Rb2K2IrO4 [C2/m], 193Ir Mössbauer spectrum | DFT (r2SCAN) | Ir Mössbauer ΔEQ 8.40 mm/s | electric field gradient Vzz at Ir 54.5 ×10²¹ V/m² | quadrupole asymmetry parameter for iridium 0.01
BaSr3Ge2 [Pmc21], electrons | HSE06 with spin–orbit coupling | maximum PF/τ at 300 K 4.3 ×10¹⁰ W/(m K² s)
Ga5Pt2Sc4 [P2/m] | DFT (r2SCAN) | electric field gradient Vzz at Pt 36.9 ×10²¹ V/m² | quadrupole asymmetry parameter for platinum 0.30
NiAuBi4 [C2/c], 197Au Mössbauer spectrum | r2SCAN+rVV10 | Au Mössbauer ΔEQ 1.22 mm/s | electric field gradient Vzz at Au 11.3 ×10²¹ V/m² | quadrupole asymmetry parameter for gold 0.39
P3121 GeO2(10-10) on P-6c2 BaTiSi3O9(11-20) | r2SCAN+rVV10 | work of interfacial separation 1.21 J/m^2 | interfacial dipole energy -0.06 eV
CScY2Zn [P4/mmm] | DFT (r2SCAN) | density of states at the Fermi level 0.61 per eV per atom | band value of the electronic specific heat coefficient 7.20 mJ/(mol K²)
CuO8W2Y [P-1], Nb substituting for W, under the most favorable growth conditions for the defect | r2SCAN with HSE06 band edges (remark: further charges may be stable) | formation energy (charge 0, Fermi level at VBM) 0.39 eV | formation energy (charge -1, Fermi level at VBM) 1.10 eV
BiAlOsO6 [P312], 189Os Mössbauer spectrum | DFT (r2SCAN) | quadrupole coupling eQV_zz at the Os site -6.54 mm/s | electric field gradient Vzz at Os -9.18 ×10²¹ V/m² | quadrupole asymmetry parameter for osmium 0.72